We ran AM05 on titanium-site zirconium in TiNbO4 (I-4m2) (1 of 5 replaced) (remark: doubtful: the smearing may have much effect on the result) and found that its spin polarization ratio near the Fermi energy is 28.83 %, its net spin magnetisation per cell is 1.94 μB and its highest spin moment of any atom is 0.322 μB. We ran PBE on a (111) surface slab of Ni3Fe (roughly 10 Å in thickness, outermost Ni sites occupied by Co) (remark: doubtful) and found that its spin polarization ratio near the Fermi energy is -65.24 %. We ran LDA on the (11-20) surface of Fe3CoPtNi (P3m1) (4.0 Å film) (remark: doubtful) and found that its spin polarization ratio near the Fermi energy is -63.42 %. When the CoAgAl2(110) surface (P4/mmm) (6.1 Å thick film) is calculated with PBEsol (remark: doubtful), the spin polarization ratio near the Fermi energy is -20.78 %. When NiAs-type chromium antimonide is calculated with r2SCAN (remark: doubtful: a reported test of magnetic order or of stability may not show what is said of it), the spin polarization ratio near the Fermi energy is 70.87 %. When a sheet of VSe2 is calculated with PBEsol (remark: doubtful: the average over energy may be far from the value at the Fermi level itself, and can even change the other way), the spin polarization ratio near the Fermi energy is 0.30 %. We ran r2SCAN on MnFe (Pm-3m) and found that its spin polarization ratio near the Fermi energy is 50.87 % and its highest spin moment of any atom is 2.018 μB. We ran PBE on the MgMnGe(001) surface (P4/nmm) (6.4 Å thick film) (remark: doubtful) and found that its spin polarization ratio near the Fermi energy is -48.27 %. When the Mn2CoNi(110) surface (P4/mmm) (6.1 Å thick film) is calculated with PBEsol, the spin polarization ratio near the Fermi energy is 23.97 % and the highest spin moment of any atom is 3.287 μB. We ran PBEsol on Ti3ZrCrN5 (Cm) and found that its spin polarization ratio near the Fermi energy is 5.54 %, its highest spin moment of any atom is 1.814 μB and its enthalpy of mixing ΔH_mix from the C2/m end members Ti3Cr2N5 and Ti3Zr2N5 is 25.53 meV/atom. We ran PBEsol on the CdCoTe2(11-20) surface (R3m) (6.4 Å thick film) (remark: not the ground state; doubtful) and found that its spin polarization ratio near the Fermi energy is -31.45 %. We ran PBE on a neutral manganese vacancy (next to 4 Mn and 4 Si) in inverse Heusler Mn2CoSi (periodic cell with 32 atoms) (remark: doubtful: the average over energy may be far from the value at the Fermi level itself, and can even change the other way) and found that its spin polarization ratio near the Fermi energy is 74.71 %. When rhombohedral vanadium(III) oxide is calculated with r²SCAN+D3(BJ)-ATM (remark: doubtful: the result may owe much to the strain of another method's geometry), the spin polarization ratio near the Fermi energy is 87.26 % and the highest spin moment of any atom is 1.495 μB. Experimentally, V2O3 (R-3c) has an ordered moment of 1.2 μB (for V). When the Mn2NiAu(110) surface (P4/mmm) (6.3 Å thick film) is calculated with LDA (remark: doubtful), the spin polarization ratio near the Fermi energy is -42.56 %. When TiCrFe2S4 (P2/m) is calculated with RPBE (remark: doubtful: the average over energy may be far from the value at the Fermi level itself, and can even change the other way), the spin polarization ratio near the Fermi energy is -75.01 %. When the RhCo(11-20) surface (P-6m2) (5.2 Å thick film) is calculated with PBEsol, the spin polarization ratio near the Fermi energy is -34.73 % and the highest spin moment of any atom is 2.017 μB. When the L12 PtNi3(111) surface (Pm-3m) (6.3 Å thick film) is calculated with PBE, the spin polarization ratio near the Fermi energy is -75.26 % and the highest spin moment of any atom is 0.855 μB. We ran PBE on the ordered FeSe0.5Te0.5(11-20) surface (P-6m2) (6.0 Å thick film) and found that its spin polarization ratio near the Fermi energy is -10.87 % and its highest spin moment of any atom is 2.426 μB. We ran PBEsol on silicon-site zinc in L21 MnCo2Si (1 of 8 replaced) (remark: doubtful: the average over energy may be far from the value at the Fermi level itself, and can even change the other way) and found that its spin polarization ratio near the Fermi energy is 67.78 %. When HfCo2 (Fd-3m) is calculated with r2SCAN (remark: doubtful), the spin polarization ratio near the Fermi energy is -23.68 % and the highest spin moment of any atom is 1.266 μB. We ran PBEsol on Fe7Co (I4/mmm) (under -2.4% of biaxial strain in the (001) plane) and found that its spin polarization ratio near the Fermi energy is 18.55 % and its highest spin moment of any atom is 2.407 μB. When the rock-salt holmium monosulfide(110) surface (3.9 Å thick film) is calculated with PBEsol, the spin polarization ratio near the Fermi energy is -95.96 % and the highest spin moment of any atom is 3.330 μB. When the cubic Heusler Mn3Ga(110) surface (4.0 Å thick film) is calculated with LDA (remark: not the ground state; doubtful), the spin polarization ratio near the Fermi energy is 6.42 % and the highest spin moment of any atom is 1.823 μB. When Fe5Co (Cmmm) is calculated with PBEsol, the spin polarization ratio near the Fermi energy is 22.36 % and the highest spin moment of any atom is 2.502 μB. We ran PBEsol on Cu substituting for Co in RuCoPtNi (P4mm) (25% Cu) and found that its spin polarization ratio near the Fermi energy is -7.80 %. We ran PBEsol on the (001) surface of MnGe (P213) (4.7 Å film) and found that its spin polarization ratio near the Fermi energy is -24.63 % and its highest spin moment of any atom is 2.752 μB. We ran PBEsol on Cu substituting for Ni in half-Heusler NiMnSb (F-43m) (12.5% Cu) (remark: doubtful: the average over energy may be far from the value at the Fermi level itself, and can even change the other way) and found that its spin polarization ratio near the Fermi energy is 56.17 %. When arsenic-site germanium in CaCo2As2 (I4/mmm) (Ge doping level: 10%) is calculated with PBE (remark: doubtful: the average over energy may be far from the value at the Fermi level itself, and can even change the other way), the spin polarization ratio near the Fermi energy is 8.96 %. We ran optB88-vdW on the TiCo(110) surface (Pm-3m) (12.5 Å thick film) and found that its spin polarization ratio near the Fermi energy is 18.78 % and its highest spin moment of any atom is 0.640 μB. We ran TPSS on Mn substituting for Ti in HfTiC2 (P4/mmm) (25% Mn) and found that its spin polarization ratio near the Fermi energy is -4.84 %, its net spin magnetisation per cell is 2.628 μB and its highest spin moment of any atom is 2.446 μB. When antiperovskite Mn3AgN (Pm-3m) is calculated with PBE, the spin polarization ratio near the Fermi energy is -10.91 % and the highest spin moment of any atom is 2.979 μB. When it is measured, the ordered moment is 3.1 μB (for Mn). We ran PBEsol on neutral antisite chromium on the iron sublattice in CrFeB4 (P-6m2) (periodic cell with 24 atoms) (remark: doubtful: the k-mesh, or the interpolation on it, may be too coarse) and found that its spin polarization ratio near the Fermi energy is 0.80 %, its net spin magnetisation per cell is 0.422 μB and its highest spin moment of any atom is 0.112 μB.